compound	space group	case	method	remark	volume [Å³ per atom]
CdSnSiO5	C2/c	at 16 GPa	r2SCAN+D3(BJ)-ATM	-	10.9
HfFe5S6	P-31m	-	DFT-r2SCAN	not the ground state	14.1
Ag3Au	P63/mmc	-	r2SCAN+SOC	-	17.3
Ba2CdTeO6	R-3	+3.6% (0001) biaxial strain	DFT-r2SCAN	-	15.3
La2PdSi3	Pmm2	+1% (001) biaxial strain	DFT-r2SCAN	-	22.3
Mg3Co2Ga	P4/mmm	-	DFT-HSE06	doubtful: it relaxed to a cell whose proportions differ from the given one's by over 8%	17.3
Ge2C	I-4m2	-	vdW-DF-cx	-	15.6
HfTaNbC3	P-3m1	-	DFT-PBEsol	-	11.4